{"compound": "unsupported 8-cation-layer ZrO2 (-101) slab cleaved from the monoclinic P21/c phase", "system": "with 3 × (O replaced by NH) on each face per 35 Å² cell", "method": "HSE06 on r²SCAN+rVV10 geometries", "remark": "not checked against measurements", "surface energy σ (mean of both faces, relative to the crystal and free NH3 and H2O at 0 K) [J m-2]": 2.6, "relative energy ΔE with the bulk m-phase (P21/c) and isolated NH3 and H2O at 0 K as reference states [meV per cation]": 725.0, "reaction energy ΔE per replacement of O with NH on the pristine film, consuming NH3 and releasing H2O (negative if favourable) [eV]": 0.927}
{"compound": "a free-standing (100) film of 4 cation layers cut from monoclinic (P21/c) Hf0.5Zr0.5O2", "system": "Hf and Zr in alternate planes, bare", "method": "PBEsol on r²SCAN+rVV10 geometries", "remark": "not checked against measurements", "surface energy σ (mean of both faces) [J m-2]": 1.7, "E − E(bulk monoclinic P21/c) [meV per cation]": 723.8, "absolute value of the vacuum-level discontinuity across the film [eV]": 0.00}
{"compound": "a free-standing (101) film of 6 cation layers cut from tetragonal (P42/nmc) HfO2", "system": "indexed on a 3.6 × 3.6 × 5.2 Å cell, with 2 H2O taken up on each face per 45 Å² cell", "method": "r²SCAN+rVV10", "remark": "this method missed its lab check", "surface energy σ (mean of both faces, relative to the crystal and free H2O at 0 K) [J m-2]": 0.4, "total-energy change on adsorption per H2O added to the pristine slab (negative if stabilizing) [eV]": -1.608}